H-covered Si0.5Ge0.5(001)-2×1, strained to the lattice of Si (−2.0%), reaction Si2H6(g) + H* → SiH3* + SiH4(g) (exchange with a surface group; the molecule's Si atom gives one of its own H atoms to the leaving group, and takes the surface's) at a surface Si atom, 2.36 nm² cell / transition-state theory on HSE06-D3(BJ)//r2SCAN+rVV10 (remark: not checked against measurements; one random arrangement of the alloy) / log10 of the rate constant of crossing the barrier in s⁻¹ (from the adsorbed state, 800 °C): 4.0 / log10 of the rate constant of crossing the barrier in s⁻¹ (from the adsorbed state, 1000 °C): 5.4
α-cristobalite SiO2(101) with 4.9 single silanols per nm², reaction O-HfBr3* + H2S → O-HfBr2(SH)* + HBr (co-reactant's ligand exchange; following O-H* + HfBr4 → O-HfBr3* + HBr; the grafted Hf is bonded to one O and one OH of the surface), 1.63 nm² cell / transition-state theory on r2SCAN+rVV10 (remark: this method missed its lab check on barriers; the products lie above the transition state) / log10 of the rate constant of crossing the barrier in s⁻¹ (from the adsorbed state, 300 °C): 4.1 / log10 of the rate constant of crossing the barrier in s⁻¹ (from the adsorbed state, 400 °C): 5.2